DFT results

Within DFT (r2SCAN), substitutional B on the Si site with added H near the SiO$_2$/4H-SiC{0001} interface (distance from interface 1 3.7 Å, within 4H-SiC, (0001) Si-face in contact with SiO$_2$) (remark: one site in one model; shallow levels aren't counted) is found to have a charge state stable throughout the bandgap of 4H-SiC of 0.00 e.